{"formula": "gaseous MnCp(CO)2(NCMe)⁺", "case": "doublet, cation of: (acetonitrile)dicarbonyl(cyclopentadienyl)manganese", "xc": "ωB97X-D3(BJ)", "Hirshfeld charge on Mn [e]": 0.15, "Hirshfeld (stockholder) charge of coordinated cyclopentadienyl [e]": 0.30, "Hirshfeld group charge per coordinated carbonyl [e]": 0.12, "Hirshfeld charge on the acetonitrile ligand [e]": 0.32, "Hirshfeld spin density on Mn": 0.95, "Hirshfeld spin population of the cyclopentadienyl (Cp) group": 0.01}